Simulation summary

We ran HISS on C_O-H complex near the a-HfO2/a-InGaZn4O7 interface (z = 6.2 Å into amorphous InGaZn4O7, with z = 0 at interface 1) (remark: one site in one model; one charge is only metastable; the glass itself may hold the carrier; includes a wider rearrangement of the stack; an unsure charge correction; the same calculation in HSE06 missed its lab check) and found that its (+7/+5) charge transition level above the VBM of amorphous InGaZn4O7 is 3.75 eV.